Calculated properties

| Formula | Symmetry | Case | Theory | Remark | Result |
|---|---|---|---|---|---|
| Si | - | H–Fe complex (H_i–Fe_i), charge +1, spin 1, about Cs symmetry, nucleus: Si with 4 Si at 2.35 to 2.38 Å and 1 Fe at 2.83 Å, 2.83 Å from the atom with the most spin, mean of 2 alike | r²SCAN on HSE06 geometries | the isotropic part lacks core polarization | ²⁹Si a_iso -7.19 MHz; anisotropic ²⁹Si hyperfine constant b (A∥ = a + 2b) -0.86 MHz |
| α-quartz SiO2 | P3_221, no. 154 | Zr–C complex (Zr_Si–C_O), defect charge +2, C1 point symmetry | RPBE at r²SCAN's lattice | - | C–O bond length at the defect 1.278 angstrom |